Calculated properties

[DFT-r2SCAN] cubic AlSb (aluminium antimonide) (No. 216): QTAIM atomic charge of Al surrounded by 4 Sb = 1.74 e, QTAIM atomic charge of Sb surrounded by 4 Al = -1.74 e
[DFT-PBEsol] Fe (Im-3m), cleavage through a sheet of Al on Fe sites in the (100) plane, 3.22 Al per nm² or 1 per 4 primitive cells of the plane, neutral cell, cut between atomic planes 1.39 Å apart, with Al on the relaxed surface after cleaving: partial charge on aluminum from Bader analysis = 0.98 e, minimum Al-Fe distance = 2.481 angstrom, z(Al) − z(topmost host atom) = 0.15 angstrom, Al magnetic moment = 0.06 μ_B
[r²SCAN on r²SCAN+rVV10 geometries] hydroxylated α-Al2O3(1-102) surface with 4.1 terminal and 4.1 bridging OH groups per nm², surface Al atom (bonded to 4 O, and to O of the adsorbate; 0.7 Å below the adsorbate-free surface's top heavy atom) beside intact adsorbed acetic acid, coverage = 0.82/nm2 (remark: a bond of the surface opens): Bader effective charge of aluminum in the ground state = 2.51 e, Bader atomic charge q(Al) in the core-hole final state, hole charge counted = 2.95 e
[r²SCAN on r²SCAN+rVV10 geometries] bare Co(0001), Al atom (in CH3Al; bonded to C, and to 3 Co of the surface) of reacted AlMeCl2 (split into CH3Al (on Co) and 2 × Cl (on Co)), coverage 1.19 per nm² (remark: other products may be lower): Bader effective charge of aluminum in the ground state = 1.75 e, Bader atomic charge q(Al) in the core-hole final state, hole charge counted = 0.71 e, change in adsorbate Bader electron population from the ground state to the core-hole state (overestimates electron transfer) = 1.89
[DFT-r2SCAN] β-gallium sesquioxide, gallium-site aluminum paired with gallium-site titanium, charge +1, on the Ga site with 6 O at 1.94 to 2.07 Å, atom: Al with 6 O at 1.87 to 2.01 Å, part of the defect: ground-state partial charge on aluminum from Bader analysis = 2.53 e
[r²SCAN (VASP)] hexagonal CdSe (cadmium(II) selenide) (No. 186), Al solute atom at an Cd lattice site near the I2 SF on (0001), net charge +1 e: aluminum Bader net charge at the nearest site to the fault plane = 2.2 e, distance from Al on the site closest to the fault plane to its nearest Se neighbor = 2.427 angstrom, off-center displacement of Al at the site closest to the fault plane = 0.01 angstrom, net atomic charge of Al from Bader analysis, far from the fault = 2.2 e, d_min(Al–Se) far from the fault = 2.431 angstrom, off-center displacement of Al far from the fault = 0.00 angstrom
[DFT-r2SCAN] hexagonal lanthanum sesquioxide, lanthanum-site aluminum paired with an oxygen vacancy, charge 0, on the O site with 4 La at 2.37 to 2.45 Å, atom: Al with 3 O at 1.84 to 1.86 Å, part of the defect: ground-state partial charge on aluminum from Bader analysis = 1.28 e